Calculated properties

a single Ru adatom at a B step (with a triangular microfacet), with Mg in every third site of its edge, of Ru(0001) by DFT (PBEsol) (remark: the same calculation in r2SCAN+rVV10 missed its lab check on metal adatoms; the adatom is metastable, as it's lower once it enters or rearranges the surface; functionals disagree on its spin; the added element's arrangement is assumed) → Ead at the lower side of the step edge (isolated-atom reference, negative = stable) -6.867 eV
isolated Au adatom on Cu(111) at an A step (square microfacet) by RPBE (remark: the same calculation in r2SCAN+rVV10 missed its lab check on metal adatoms) → Ead at the lower side of the step edge (isolated-atom reference, negative = stable) -2.867 eV